Calculated properties

VASP (PBEsol) run on beryllium-doped GaP containing 30 mol% GaAs, with a dopant concentration of 10^19.6 cm⁻³, after growth in 10^−1 bar of hydrogen at 720 °C and anion share 0.75 followed by annealing at 550 °C finished: log10 of the holes per cm³ = 19.60, acceptor level = 0.0335 eV, log10 of the compensating charge per cm³ = 14.91, supersaturation = -0.154 eV